First-principles data

cubic NaPd (Fd-3m) was studied in GGA-PBEsol, where its density equals 6.149 g/cm³, its mean distance to the nearest neighbour equals 2.831 Å, its lattice constant a equals 6.539 Å and its mean distance from the Pd site to its 8 nearest neighbours equals 2.831 Å.

rhombohedral LiN3 (R-3m) was studied in r²SCAN, where its density equals 1.886 g/cm³, its mean distance to the nearest neighbour equals 1.439 Å, its lattice constant a equals 3.232 Å, its lattice constant c equals 14.29 Å and its mean distance from the Li site to its 6 nearest neighbours equals 2.221 Å. Experimentally, LiN3 (monoclinic, C2/m) has a density of 1.83 g/cm³.

Within GGA-PBEsol, cubic HfPd2Li (Fm-3m) is found to have a density of 10.61 g/cm³, a mean distance to the nearest neighbour of 2.726 Å, a lattice constant a of 6.294 Å and a mean distance from the Li site to its 8 nearest neighbours of 2.726 Å.

Within GGA-PBEsol, tetragonal GaAl2Sb3 (I-4m2) is found to have a density of 4.650 g/cm³, a mean distance to the nearest neighbour of 2.662 Å, a lattice constant a of 4.356 Å, a lattice constant c of 18.41 Å and a mean distance from the Sb site to its 4 nearest neighbours of 2.664 Å.